Simulation summary

formula; symmetry; system; functional; result
ZrGe5P8; I-4, No. 82; -; OFR2; density of states within about 0.4 eV of the Fermi energy 0.267 states/eV per atom
NiPdIn2; Pmm2; +1% biaxial strain in the (001) plane; r²SCAN; "maximum first-shell bond length around nickel 3.246 Å; strain perpendicular to the (001) plane -1.042 %"